Simulation summary

Within RPBE//r²SCAN+rVV10, the removal of one surface atom as ZnBr2(g) on a-InGaZnO4 with surface OH (rearranged structure) after OH → Br exchange at 1.7 sites/nm² (1.16 nm² cell) (remark: not checked against measurements; an upper bound; one patch of a glass that a learned potential made) is found to have a removal energy (at the easiest site found, with any ligands taken from the surface) of 2.68 eV.
Within HSE06 ΔSCF on r²SCAN+rVV10 geometries, a surface Si atom (bonded to 4 O, and to N of the adsorbate; 1.5 Å below the adsorbate-free surface's top heavy atom) beside intact adsorbed pyridine on dried amorphous SiO2 surface with strained, exposed Si and a free OH density of 1.4 nm⁻² (coverage 0.69 per nm²) (remark: its lab check passed, but had no case like this; one small patch, and a learned potential made the glass; the surface is metastable, as it has a lower form) is found to have a core-level Si 2p3/2 binding energy (from the vacuum level of the adsorbate-free surface, calibrated to one measured line) of 109.18 eV and a core-level Si 2p3/2 binding-energy shift (relative to the substrate's own line) of 0.32 eV.